Calculated properties

Task: estimate the PBE0-D3(BJ)/SMD//B3LYP-D4 result for the aqueous cleavage of the Si-N bond of Si(OH)-NH at a corner of the cage Si4(NH)6, whose other corners bear H (a cluster model of silicon nitride) by H3PO4 (3 further explicit waters, etchant at 1 mol/L, associative path) (remark: this method missed its lab check).
Answer: Gibbs energy of the first intermediate relative to the separated reactants (adduct, 25 °C) -35.8 kJ/mol, Gibbs energy of the second intermediate relative to the separated reactants (adduct, 25 °C) -38.9 kJ/mol, Gibbs energy of the second transition state relative to the separated reactants (H transfer, 25 °C) -40.5 kJ/mol and Gibbs energy of the third intermediate relative to the separated reactants (adduct, 25 °C) -42.9 kJ/mol